When the recoil ejection of OH from the surface of hydroxylated monoclinic HfO2(-111), with 2.3 terminal OH and 2.3 bridging OH per nm² (COM kick to OH along the outward normal, E_recoil = 6.542 eV, 1 O-Hf bond to slab, group's O at depth 0.57 Å from topmost atom, A_cell = 1.31 nm², T = 0 K, one run) is calculated with r2SCAN molecular dynamics, the magnetic moment summed over the atomic spheres of the OH at 6.45 fs is 0.00 μB, the magnetic moment summed over the atomic spheres of the OH at 13.8 fs is 0.00 μB, the magnetic moment summed over the atomic spheres of the OH at 22.34 fs is 0.00 μB, the magnetic moment summed over the atomic spheres of the OH at 31.34 fs is 0.00 μB, the magnetic moment summed over the atomic spheres of the OH at 41.84 fs is 0.00 μB and the magnetic moment summed over the atomic spheres of the OH at 53.84 fs is 0.35 μB. When F_O in amorphous In-Ga oxide (In:Ga = 2:1) (O site originally coordinated by Ga (1.85 Å) and two In (2.07 and 2.11 Å)) is calculated with HISS (remark: a learned potential made the glass; not checked against measurements; one site in one model; may include the glass's own relaxation), the (+1/-1) charge transition level below the CBM is -0.85 eV. We ran rev-vdW-DF2 on the surface reaction Sc(CH3C(CH2)CH3)Cl2(ads) → ScCl2(ads) + CH3C(CH2)CH3(ads) on Al3Sc(111) with mixed Al/Sc termination (remark: this method missed its lab check; only an estimate, as no saddle converged) and found that its activation energy from the adsorbed reactant is 0.54 eV. When interstitial Ni (Ni(i)) in dinickel silicide (Ni2Si) [Pnma] (Ni-Ni dumbbell on the Ni site, approximately along ⟨010⟩) is calculated with r2SCAN + dilute-defect thermodynamics (remark: not checked against measurements), the apparent activation energy of defect formation at 300 °C in the perfectly stoichiometric compound is 3.33 eV, the effective defect formation energy E_f,eff from the local Arrhenius slope of concentration at 300 °C, off-stoichiometric with 0.2 at.% excess Ni is 3.04 eV and the effective defect formation energy E_f,eff from the local Arrhenius slope of concentration at 300 °C, off-stoichiometric with 0.2 at.% excess Si is 4.20 eV. When a single Cu adatom on one layer of pseudomorphic Zn on Cu(111) is calculated with transition-state theory on PBEsol with r2SCAN+rVV10's prefactor (remark: not checked against measurements; the added element's arrangement is assumed; only a scale, as the barrier is under 3 kT), the site-to-site jump frequency per path along the easiest direction at 25 °C is 9.1e+11 s⁻¹, the site-to-site jump frequency per path along the easiest direction at 100 °C is 1.1e+12 s⁻¹, the site-to-site jump frequency per path along the easiest direction at 250 °C is 1.3e+12 s⁻¹ and the site-to-site jump frequency per path along the easiest direction at 400 °C is 1.4e+12 s⁻¹. When the gas-phase ligand-exchange reaction IrF6 + Al(CH3)3 → Ir(CH3)F5 + Al(CH3)2F is calculated with ωB97X-D3(BJ), the transition-state entropy at 298 K and 1 bar (relative to the separated reactants, quartet path, step 2 of 2) is -144.5 J/(mol K) and the zero-point contribution to the transition-state enthalpy (relative to the separated reactants, quartet path, step 2 of 2) is 0.8 kJ/mol. When Si-Ge scission by HF with HOAc (aqueous, SiGe modeled as the cluster SiH2(GeH3)-GeH3) (microsolvated by 3 additional H2O, c(preassociated etchant) = 1 mol/L, associative path) is calculated with ωB97M-V/SMD//B3LYP-D4 (remark: this method missed its lab check; in ωB97M-V/SMD it lies below a neighboring minimum, so is no barrier from that side), the Gibbs energy of the Si–Ge cleavage transition state (TS2) at 25 °C measured from the reactants at infinite separation is 87.3 kJ mol⁻¹ and the Gibbs energy ΔG of transition state 3 (hydrogen transfer step) with respect to infinitely separated reactants at 25 °C is 77.1 kJ mol⁻¹. When CCHC* → CHC* + C* on O-precovered Rh(111) (13.9 O/nm²) (lateral cell area: 1.01 nm²) is calculated with harmonic transition-state theory on rev-vdW-DF2 (remark: this method missed its lab check on clean surfaces' barriers; an adsorbed atom has sunk below the surface; the saddle has no imaginary mode on a rigid slab; the surface itself rearranges; the layer rearranges into a higher form than its reference, and a lower one may exist; the barrier may be too low, as DFT didn't follow the whole path), the log₁₀(k_−1/s⁻¹), reverse step, per site with θ = 1 for each reacting adsorbate, T = 300 °C is -7.8.